Simulation summary

The (100) facet of HZO (HfZrO$_{4}$) [P2$_{1}$, monoclinic] (film thickness 15.3 Å) was studied in DFT-r2SCAN, where its electron affinity χ equals 3.51 eV. BaSrTi2O6 [I4mm] was studied in DFT-PBE (remark: doubtful: the cell and its end members may not have kept one structure), where its alloy formation enthalpy from the P4mm parent compounds BaTiO$_{3}$ and SrTiO$_{3}$ equals 8.982 meV atom⁻¹. Within DFT-r2SCAN, Nb$_{4}$CN$_{3}$ [Cmmm, orthorhombic] is found to have a D(E) averaged from about 0.4 eV below to about 0.4 eV above E$_{F}$ of 0.390 states/eV per atom. Within DFT-PBE, the (11-20) norsethite BaMgC$_{2}$O$_{6}$ surface [R-3m, rhombohedral] (film thickness 10.2 Å) is found to have an E$_{surf}$ of 0.70 J m-2. Ge4 S1 Se2 Te1 [Pm] was studied in DFT-PBEsol, where its CBM effective mass equals 0.23 m₀. Within DFT-r2SCAN, the (11-20) surface of TiNb3C2N2 [P-6m2] (4.6 Å film) is found to have a D(E) averaged from about 0.2 eV below to about 0.2 eV above E$_{F}$ of 0.776 states/eV per atom. Within DFT-HSE06, the (0001) MoSn$_{2}$ surface [P6$_{2}$22, hexagonal] (film thickness 4.9 Å) is found to have a calculated band-gap energy of 0.00 eV. Li$_{2}$Na$_{5}$AgO$_{4}$ [C2/m, monoclinic] was studied in DFT-PBEsol (remark: doubtful: it includes the strain energy of another functional's geometry), where its alloy formation enthalpy from the Ibam parent compounds LiAg$_{3}$O$_{2}$ and LiNa$_{3}$O$_{2}$ equals -53.78 meV atom⁻¹. Within DFT-r2SCAN, Al2 Ga1 In1 O6 [R3] is found to have a CBM effective mass of 0.32 m₀. Within SevenNet-l3i5 (machine-learned potential), the (001) Mg$_{4}$ZnO$_{5}$ surface [Immm, orthorhombic] (film thickness 22.6 Å) is found to have an E$_{surf}$ of 2.05 J m-2. the (11-20) YCuTe$_{2}$ surface [P3m1, trigonal] (film thickness 8.6 Å) was studied in DFT-PBEsol, where its E$_{surf}$ equals 0.55 J m-2. Nb$_{4}$SiGe$_{2}$Sn$_{3}$ [Imm2, orthorhombic] was studied in MACE-MPA-0 (machine-learned potential), where its formation enthalpy equals 0.03 eV/atom. Pb on the Ga site (site 1 of 2) in InGa$_{2}$Al$_{3}$As$_{6}$ [Pm, monoclinic] (1 out of 4) was studied in TPSS (remark: doubtful), where its total magnetic moment per cell equals 0.001 μ_B and its largest on-site spin moment equals 0.000 μ_B. Within PET-OMat-S (machine-learned potential), Mg substituting for Al (next to 3 As and 1 Sb) in Al2AsSb [R3m] (1 in 14) is found to have a substitutional energy of -0.07 eV. PtInGa [F-43m, cubic] was studied in DFT-PBEsol, where its cell parameter a equals 6.162 Å. Ti on the Sc site in Sc$_{4}$Ir$_{7}$Si$_{6}$ [Im-3m, cubic] (1 out of 8) was studied in optB88-vdW, where its D(E) averaged from about 0.4 eV below to about 0.4 eV above E$_{F}$ equals 0.437 states/eV per atom. Within DFT-PBE, the (010) TiPdSi$_{2}$ surface [P2$_{1}$/m, monoclinic] (film thickness 7.1 Å) is found to have a D(E) averaged from about 0.2 eV below to about 0.2 eV above E$_{F}$ of 0.643 states/eV per atom. Within PBE+D3(BJ), ZrSn$_{2}$S$_{5}$Se [P3m1, trigonal] is found to have a cell parameter a of 3.685 Å and a cell length c of 17.46 Å. Within DFT-r2SCAN, the (11-20) MgZn$_{2}$Se$_{3}$ surface [P3m1, trigonal] (film thickness 6.1 Å) is found to have an IP of 6.02 eV. The (10-10) surface of MnFeTe2 [P-3m1] (3.5 Å film) was studied in DFT-PBEsol (remark: doubtful), where its near-E$_{F}$ spin polarization equals -44.40 %. Within DFT-PBEsol, Al1 Ga2 In1 O6 [R3] is found to have a formation enthalpy of -2.15 eV/atom. Within MACE-MPA-0 (machine-learned potential), neutral P on the As site (site 1 of 2) in Ga$_{2}$PAs [R3m, rhombohedral] (32-atom host supercell, chemical potentials taken from the elemental phases) is found to have an E$_{f}$ of -0.19 eV. Within DFT-PBE, Ga on the Cd site (next to 1 S and 3 Se) in Cd$_{4}$S$_{2}$SeTe [P3m1, trigonal] (1 out of 16) (remark: doubtful: it includes the strain energy of another functional's geometry) is found to have a substitutional energy of 0.59 eV. A neutral Ti vacancy in cubic titanium hydride (48-atom supercell) was studied in DFT-PBEsol, where its average outward relaxation of the first-neighbor shell around the defect equals -0.042 Å and its greatest distance moved by any host atom equals 0.042 Å. Br substituting for S (site 2 of 3) in NbWS3Se [P3m1] (1 in 12) was studied in PBE+D3(BJ), where its cell parameter a equals 3.262 Å, its cell length c equals 12.11 Å, its mean distance between the dopant and its 3 nearest neighbours equals 2.596 Å and its ΔV/V (per-atom volumes) equals -0.078 %. C on the Ge site (site 2 of 2) in GeSi$_{5}$ [P3m1, trigonal] (1 out of 6) was studied in MS2, where its calculated maximum gap around the Fermi energy equals 0.909 eV and its calculated HOMO-LUMO gap equals 0.909 eV. the (110) PtNiAl$_{2}$ surface [Pmmm, orthorhombic] (film thickness 8.5 Å) was studied in DFT-PBE (remark: doubtful), where its D(E) averaged from about 0.2 eV below to about 0.2 eV above E$_{F}$ equals 0.504 states/eV per atom. Within HSE06@PBE, the (010) GeC$_{5}$Si$_{2}$ surface [Cm, monoclinic] (film thickness 6.0 Å) is found to have a calculated band-gap energy of 1.15 eV. Within RPBE, the (0001) LiAg$_{2}$ surface [P-3m1, trigonal] (film thickness 6.8 Å) is found to have a D(E) averaged from about 0.2 eV below to about 0.2 eV above E$_{F}$ of 0.327 states/eV per atom. the (11-20) KNaGe$_{7}$ surface [P3m1, trigonal] (film thickness 12.6 Å) was studied in DFT-PBE, where its mean distance to the closest neighbouring atom equals 2.711 Å, its extent of the slab's atomic coordinates along the surface normal equals 12.54 Å and its smallest interatomic separation equals 2.508 Å. corundum-type In2O3 [R-3c] was studied in DFT-PBEsol, where its formation enthalpy equals -1.61 eV/atom. In experiments on it, the formation enthalpy is -925.92 kJ/mol (α, 298 K). GaAlPSb [P3m1, trigonal] was studied in HSE06@PBE, where its calculated band-gap energy equals 0.73 eV.